First-principles data

GGA-PBEsol predicts that Ir3PtPd3Al [C2/c, #15] (on the lattice of Ni3PtPd3Al) has a mean distance to the nearest neighbour of 2.595 Å and a mean distance from the Ir site to its 12 nearest neighbours of 2.638 Å.
GGA-PBEsol predicts that Tl8Al [I4/mmm, #139] (on the lattice of In8Al) has a mean distance to the nearest neighbour of 3.181 Å and a mean distance from the Tl site to its 12 nearest neighbours of 3.279 Å.
HSE06 hybrid DFT predicts that Ca3SiN3 [R-3, #148] (on the lattice of Sr3SiN3) has a mean distance to the nearest neighbour of 2.077 Å and a mean distance from the Ca site to its 5 nearest neighbours of 2.628 Å.
r2SCAN meta-GGA gives CoMo2Si2 [C2/m, #12] (on the lattice of CoTi2Si2) a mean distance to the nearest neighbour of 2.358 Å and a mean distance from the Mo site to its first shell of neighbours of 2.690 Å.
HSE06 hybrid DFT predicts that Sc4SiGeO10 [I-4m2] (+1.5% shear strain between [110] and [001]) has a mean distance to the nearest neighbour of 1.843 Å, a shortest distance from Si to its first shell of neighbours of 1.641 Å and a longest distance from Si to its first shell of neighbours of 1.644 Å.
GGA-PBEsol gives Cs4TiVF10 [C2/m, #12] (on the lattice of Rb4TiVF10) a mean distance to the nearest neighbour of 2.130 Å and a mean distance from the Cs site to its 6 nearest neighbours of 2.784 Å.
r2SCAN meta-GGA predicts that CoTiO3 [Pnma, #62] (on the lattice of MnTiO3) has a mean distance to the nearest neighbour of 1.994 Å and a mean distance from the Co site to its 4 nearest neighbours of 2.075 Å.
r2SCAN meta-GGA predicts that Fe4AlSi3 [P4/mmm, #123] (-2.4% biaxial strain in the (100) plane, other dimensions held) has a mean distance to the nearest neighbour of 2.314 Å, a shortest distance from Al to its first shell of neighbours of 2.345 Å and a longest distance from Al to its first shell of neighbours of 2.380 Å.
r2SCAN meta-GGA predicts that Sr3As2O8 [R-3m, #166] (on the lattice of Sr3Nb2O8) has a mean distance to the nearest neighbour of 1.890 Å and a mean distance from the As site to its 4 nearest neighbours of 1.714 Å.
r2SCAN meta-GGA predicts that Ca3RhCu [P21/m] (+1.6% biaxial strain in the (100) plane, other dimensions held) has a mean distance to the nearest neighbour of 2.854 Å, a shortest distance from Cu to its first shell of neighbours of 2.354 Å and a longest distance from Cu to its first shell of neighbours of 2.354 Å.
HSE06 hybrid DFT predicts that Pd3ZnO6 [Cmmm, #65] (-1.5% uniaxial strain along [010], other dimensions held) has a mean distance to the nearest neighbour of 1.978 Å, a shortest distance from O to its first shell of neighbours of 1.935 Å and a longest distance from O to its first shell of neighbours of 2.148 Å.
r2SCAN meta-GGA gives Nb2V3Mo [R-3m, #166] (on the lattice of Nb2Cr3Mo) a mean distance to the nearest neighbour of 2.628 Å and a mean distance from the V site to its 6 nearest neighbours of 2.489 Å.
r2SCAN meta-GGA gives SrPbGeSe4 [Ama2] (+3.6% shear strain between [100] and [010]) a mean distance to the nearest neighbour of 2.547 Å, a shortest distance from Se to its first shell of neighbours of 2.364 Å and a longest distance from Se to its first shell of neighbours of 2.377 Å.
HSE06 hybrid DFT gives scheelite-type BaWO4 [I41/a] (+6.75% shear strain between [001] and [110]) a mean distance to the nearest neighbour of 1.932 Å, a shortest distance from W to its first shell of neighbours of 1.780 Å and a longest distance from W to its first shell of neighbours of 1.785 Å.
r2SCAN meta-GGA predicts that Rb5AgO2Te [P4/mmm, #123] (on the lattice of Cs5AgO2Te) has a mean distance to the nearest neighbour of 2.782 Å and a mean distance from the Rb site to its 2 nearest neighbours of 2.993 Å.
r2SCAN meta-GGA predicts that WAu4 [I4/m] (+2% uniaxial strain along [100], other dimensions held) has a mean distance to the nearest neighbour of 2.838 Å, a shortest distance from W to its first shell of neighbours of 2.850 Å and a longest distance from W to its first shell of neighbours of 2.910 Å.
GGA-PBEsol gives MnV4Co2Pd [I4/mmm, #139] (on the lattice of MnFe4Co2Pd) a mean distance to the nearest neighbour of 2.482 Å and a mean distance from the V site to its 8 nearest neighbours of 2.482 Å.
HSE06 hybrid DFT predicts that Sr3Sb2P [P-62m, #189] (+3.6% shear strain between [1-100] and [11-20]) has a mean distance to the nearest neighbour of 2.936 Å, a shortest distance from P to its first shell of neighbours of 2.314 Å and a longest distance from P to its first shell of neighbours of 2.314 Å.
r2SCAN meta-GGA predicts that BePb3S4 [P-43m, #215] (on the lattice of BeCd3S4) has a mean distance to the nearest neighbour of 2.209 Å and a mean distance from the Pb site to its 4 nearest neighbours of 2.632 Å.
GGA-PBEsol predicts that MnFe3PdPt5 [Pmm2, #25] (on the lattice of MnFe3PdNi5) (remark: doubtful) has a mean distance to the nearest neighbour of 2.495 Å and a mean distance from the Pt site to its 12 nearest neighbours of 2.516 Å.
r2SCAN meta-GGA predicts that VCo3 [P6_3/mmc, #194] (+3% biaxial strain in the (0001) plane, other dimensions held) has a mean distance to the nearest neighbour of 2.458 Å, a shortest distance from V to its first shell of neighbours of 2.447 Å and a longest distance from V to its first shell of neighbours of 2.537 Å.
r2SCAN meta-GGA gives CaAu4As2 [R-3m, #166] (on the lattice of CaAu4Sb2) a mean distance to the nearest neighbour of 2.695 Å and a mean distance from the As site to its 4 nearest neighbours of 2.665 Å.
GGA-PBEsol gives CrCo2Sn [Fm-3m, #225] (on the lattice of CrRh2Sn) a mean distance to the nearest neighbour of 2.688 Å and a mean distance from the Co site to its 8 nearest neighbours of 2.688 Å.
GGA-PBEsol predicts that HgZnSSe [R3m, #160] (+3% biaxial strain in the (0001) plane, other dimensions held) has a mean distance to the nearest neighbour of 2.488 Å, a shortest distance from Hg to its first shell of neighbours of 2.549 Å and a longest distance from Hg to its first shell of neighbours of 2.645 Å.
GGA-PBEsol gives ordered Sc0.75In0.25N [Pm-3m, #221] (+2% biaxial strain in the (001) plane, other dimensions held) a mean distance to the nearest neighbour of 2.262 Å, a shortest distance from N to its first shell of neighbours of 2.262 Å and a longest distance from N to its first shell of neighbours of 2.307 Å.
r2SCAN meta-GGA gives InMnVF6 [P312, #149] (-3.6% uniaxial strain along [11-20], other dimensions held) a mean distance to the nearest neighbour of 2.037 Å, a shortest distance from V to its first shell of neighbours of 1.929 Å and a longest distance from V to its first shell of neighbours of 1.956 Å.
HSE06 hybrid DFT predicts that Mg2TlSbN4 [Pmn2_1, #31] (on the lattice of Mg2InSbN4) has a mean distance to the nearest neighbour of 2.027 Å and a mean distance from the Tl site to its 4 nearest neighbours of 2.222 Å.
GGA-PBEsol gives Nb2SB MAX phase (on the lattice of Nb2SC) a mean distance to the nearest neighbour of 2.307 Å and a mean distance from the B site to its 6 nearest neighbours of 2.229 Å.
r2SCAN meta-GGA gives CsPbCl3 [Pm-3m] (on the lattice of CsPbBr3) a mean distance to the nearest neighbour of 3.218 Å and a mean distance from the Cl site to its 2 nearest neighbours of 2.972 Å.
r2SCAN+D3(BJ) predicts that TaSn2S6 [R-3, #148] (on the lattice of VSn2S6) has a mean distance to the nearest neighbour of 2.480 Å and a mean distance from the Ta site to its 6 nearest neighbours of 2.454 Å.
r2SCAN meta-GGA gives A15 Ta3Sn (+3% uniaxial strain along [111], other dimensions held) a mean distance to the nearest neighbour of 2.756 Å, a shortest distance from Sn to its first shell of neighbours of 2.990 Å and a longest distance from Sn to its first shell of neighbours of 2.994 Å.
r2SCAN meta-GGA predicts that Nb2WCo4Ag [Pmmm, #47] (on the lattice of Nb2WCo4Ni) has a mean distance to the nearest neighbour of 2.524 Å and a mean distance from the Ag site to its 12 nearest neighbours of 2.690 Å.